| compound | symmetry | case | method | remark | result |
|---|---|---|---|---|---|
| Sc₅TaC₄ (scandium tantalum carbide) | C2/m, No. 12 | (100) surface plane, outermost layer Sc₂C, subsurface ScTaC₂ | r2SCAN meta-GGA | - | mean tensile surface stress (τ11 + τ22)/2 1.0 N/m |
| Ba₄TiSb₄ (barium titanium antimonide) | P4₂/nmc, No. 137 | substitutional Cr impurity at the Ti site (Cr_Ti) | HSE06 hybrid DFT | - | (0/−) level relative to the valence band maximum 0.51 eV; (0/−) level's depth below the conduction band minimum 0.58 eV; (−/2−) level relative to the valence band maximum 0.70 eV; (−/2−) level's depth below the conduction band minimum 0.39 eV |
| Ga4SnO7 | Pmn21 | interstitial H | DD-RSH-CAM | - | (+/−) level relative to the valence band maximum 4.13 eV; (+/−) level's depth below the conduction band minimum 1.04 eV |
| (110) AgInTeS surface | I2₁2₁2₁, No. 24 | outermost layer Te, subsurface AgIn, from the bulk band edges | HSE06 hybrid DFT | - | IP 5.86 eV |
| (100) CuC₄ONH₇Cl surface | C2/m, No. 12 | outermost layer O (out of CuC₂ONH₂), subsurface H (out of 3 H), C, CH₂, 2 H (out of 3 H), CuC₂NH₂ (out of CuC₂ONH₂) and 2 Cl | r2SCAN+rVV10 | - | calculated surface band gap 2.91 eV |
| Zn2Sn2AsP3 | C2 | Sn vacancy | r2SCAN with HSE06 band edges | further charges may be stable | (2+/0) level relative to the valence band maximum 0.10 eV; (2+/0) level's depth below the conduction band minimum 1.29 eV |
| (001) AuSbTe surface | C2/c, No. 15 | outermost layer Sb, subsurface Au, from the bulk band edges | r2SCAN+rVV10 | - | IP 4.97 eV |
| AgGaSiS4 | I-4 | interstitial H | HSE06 hybrid DFT | - | (+/−) level relative to the valence band maximum 2.27 eV; (+/−) level's depth below the conduction band minimum 1.28 eV |
| Sc₂Ti₂O₇ (scandium titanium oxide) | C2/m, No. 12 | (010) surface plane, outermost layer Sc, subsurface 2 O | r2SCAN meta-GGA | - | ESS − EV (filled surface states) 0.40 eV; mean tensile surface stress (τ11 + τ22)/2 0.1 N/m |
| MoS₂ (molybdenum sulfide) | - | diffusion of interstitial Zn, bulk 2H, +2 charge state | RPA+ on HSE06's orbitals | The program warned of gap_may_close; this method missed its lab check | diffusion barrier in the (0 0 1) plane 0.51 eV |
| CuB(S0.1095Se0.8905)2 | I-42d | disordered solid solution | HSE06 hybrid DFT | - | conduction band edge near k = (0.23, 0, 1) relative to the VBM 2.62 eV; conduction band edge near k = (0.63, 0, 0) relative to the VBM 2.75 eV |
| Sc-Mg-Co compound ScMgCo₄ | F-43m, No. 216 | (111) surface plane, outermost layer Mg, subsurface 3 Co | r2SCAN meta-GGA | - | electron work function 3.14 eV |
| α-GeTe | R3m | Sc on Ge's site | HSE06 hybrid DFT | further charges may be stable | (+/0) level relative to the valence band maximum 0.73 eV; (+/0) level's depth below the conduction band minimum 0.00 eV |
| Th₂O(PO₄)₂ | Cmce, No. 64 | substitutional Gd impurity at the Th site (Gd_Th) | HSE06 hybrid DFT | 4f levels left out | (0/−) level relative to the valence band maximum 1.52 eV; (0/−) level's depth below the conduction band minimum 5.43 eV |
| SiS2-type BeI₂ | - | I-site vacancy (V_I), chemical potential limit: equilibrium with host decomposition phases | r2SCAN+rVV10 with HSE06 band edges | - | formation energy ΔEf with the Fermi level at the center of the bandgap 2.00 eV |
| Ca₂Ge₀.₇₅Si₀.₂₅O₄ | Pnma, No. 62 | random mixed crystal | r2SCAN meta-GGA | - | ⟨dNN(Ge–O)⟩ 1.77 Å; ⟨dNN(Si–O)⟩ 1.65 Å |
| BaLa₂PtO₅ (barium lanthanum platinum oxide) | P4/mbm, No. 127 | substitutional N impurity at the O site (N_O), Wyckoff position 8k (0.36, 0.86, 0.25) | r2SCAN with HSE06 band edges | - | ZPL position for electron capture by a center of charge 0 2.25 eV; relaxation energy for electron capture in charge state 0 0.76 eV; mean energy of the phonons coupled to electron capture by a center of charge 0 58 meV; lower-bound Huang-Rhys factor for capture of an electron by the defect with charge 0 13.2; classical CC-diagram barrier to nonradiative electron trapping by a defect of charge 0 0.73 eV; free-to-bound emission peak (radiative electron capture, initial q = 0) 1.49 eV |
| (01-111) rhombohedral As₂Te₃ surface | - | outermost layer Te, subsurface As, from the bulk band edges | r2SCAN+rVV10 | - | IP 4.80 eV |
| Mn₂TaSe₆ (manganese tantalum selenide) | C2/m, No. 12 | (40-1) surface plane, outermost layer Se (out of MnSe), subsurface Mn (out of MnSe) and Se | r2SCAN+rVV10 | - | surface energy per unit area 0.32 J m-2 |
| Nb₉PdAs₇ (niobium palladium arsenide) | P-6, No. 174 | (10-10) surface plane, outermost layer Nb (out of NbAs), subsurface Nb and, on the other side, outermost layer As (out of NbAs), subsurface As | r2SCAN meta-GGA | - | surface energy averaged over both terminations 1.71 J m-2; average of the principal surface stresses (mean of both faces, tension positive) 0.1 N/m |
| palmierite-type Ba₃V₂O₈ | - | substitutional Fe impurity at the vanadium site (Fe_V), under the most favorable growth conditions for the defect | r2SCAN with HSE06 band edges | further charges may be stable | formation energy ΔEf with the Fermi level at the center of the bandgap 0.46 eV |
| Cu2Al2TeS3 | C2 | Al on Cu's site | r2SCAN with HSE06 band edges | further charges may be stable | PL band width W(300 K) for hole capture by the 0 state 0.45 eV |
| Sr₂LaTa₃O₁₁ (strontium lanthanum tantalum oxide) | Immm, No. 71 | (010) surface plane, outermost layer a half-occupied layer of O, subsurface a half-occupied layer of O and Sr₂LaTa₃O₃ | r2SCAN meta-GGA | - | surface energy per unit area 1.44 J m-2 |
| Mg₅CdO₆ (magnesium cadmium oxide) | C2/m, No. 12 | substitutional Al impurity at the Mg site (Al_Mg), crystallographic site 2a located at 0, 0, 0 | DD-RSH-CAM | - | (+/0) level relative to the valence band maximum 6.22 eV; (+/0) level's depth below the conduction band minimum 0.03 eV |